DFT results

Q: What does HSE06-D3//r2SCAN+rVV10 give for Si<sub>2</sub>Cl<sub>6</sub> on a Ge(100)-(2×1) slab whose dimer atoms each carry one Cl (0.78 intact molecules per nm²) (remark: not checked against measurements)?
A: The adsorption energy (negative if bound) is -0.50 eV.

Task: estimate the vdW-DF2 result for the O atom adsorbed on H-terminated Co(0001) (one H per fcc hollow) (surface coverage 1.19 /nm²) (remark: not checked against measurements; at best metastable, as a reacted form is lower in r2SCAN+rVV10; a bond of the surface opens).
Answer: adsorption energy (negative if bound) -3.85 eV and adsorption energy (against half a free O2 molecule) -1.16 eV

Task: estimate the ωB97M-V//r2SCAN+rVV10 result for H<sub>2</sub>S adsorbed on low-cristobalite SiO<sub>2</sub>(101) with a surface Si–H density of 4.9 nm⁻² (0.61 intact molecules per nm²) (remark: not checked against measurements).
Answer: adsorption energy (negative if bound) -0.23 eV

Q: What does r2SCAN+rVV10 give for MeSH adsorbed on amorphous Si2N2O with 1.7 NH2, 3.4 OH and 3.4 NH per nm² (0.85 intact molecules per nm²) (remark: not checked against measurements; one small patch, and a learned potential made the glass; the surface is metastable, as it has a lower form)?
A: The adsorption energy (negative if bound) is -0.55 eV.

Q: What does ωB97M-V//r2SCAN+rVV10 give for N<sub>2</sub>O adsorbed on bare bixbyite-structured In<sub>2</sub>O<sub>3</sub>(111) (0.56 intact molecules per nm²)?
A: The adsorption energy (negative if bound) is -0.54 eV.

Task: estimate the r2SCAN+rVV10//rev-vdW-DF2 result for Ru(C2H5)Cp(CO)2 adsorbed on Ru(0001) (remark: the same calculation in rev-vdW-DF2 missed its lab check).
Answer: adsorption energy (negative if bound) -3.31 eV and formation energy (against Ru(s), CH4(g), H2O(g) and H2(g)) 9.23 eV

Task: estimate the RPBE-D3//r2SCAN+rVV10 result for atomic O adsorbed on bare GaN(10-10) (coverage 1.01 per nm²) (remark: not checked against measurements).
Answer: adsorption energy (negative if bound) -3.18 eV and adsorption energy (against half a free O2 molecule) -0.29 eV

Task: estimate the rev-vdW-DF2 result for Si(OH)(OtBu)3 adsorbed on bare Cu(111) (0.67 intact molecules per nm²) (remark: the same calculation in r2SCAN+rVV10 missed its lab check).
Answer: adsorption energy (negative if bound) -0.98 eV

Task: estimate the optB88-vdW//rev-vdW-DF2 result for atomic Cl adsorbed on Al-terminated θ-CuAl2(001) precovered with 2.7 Al per nm² (periodic surface cell of 1.46 square nanometres) (remark: the same calculation in rev-vdW-DF2 missed its lab check on clean surfaces).
Answer: adsorption energy (negative if bound) -4.21 eV and change in adsorption energy from the clean surface (positive if weaker) -0.27 eV

Q: What does HSE06-D3//r2SCAN+rVV10 give for SOCl2 adsorbed on bare monoclinic ZrO2(-111) (coverage 0.75 per nm², intact) (remark: not checked against measurements; at best metastable, as a reacted form is lower in r2SCAN+rVV10)?
A: The adsorption energy (negative if bound) is -1.30 eV.

Task: estimate the r2SCAN+rVV10 result for Zr(NEtMe)4 adsorbed on a free monolayer of MoS2 (0.72 intact molecules per nm²) (remark: not checked against measurements).
Answer: adsorption energy (negative if bound) -0.90 eV

Q: What does RPBE-D3//r2SCAN+rVV10 give for TiCl<sub>4</sub> on the OH/H-terminated Si<sub>0.5</sub>Ge<sub>0.5</sub>(100) surface (OH on each dimer's Si, H on its Ge, on alternate sides of the row) (0.82 intact molecules per nm²) (remark: not checked against measurements; one random arrangement of the alloy)?
A: The adsorption energy (negative if bound) is -0.74 eV.